DFT results

the first intermediate in the aqueous cleavage of the Si-Sb bond of Si(OH)3-SbH2 (a cluster model of antimony-doped silicon) by OH⁻, 3 further explicit waters, etchant at 1 mol/L, associative path; at this point: adduct by B3LYP-D4/C-PCM -> Si-Sb distance (bond to the leaving group) 2.802 Å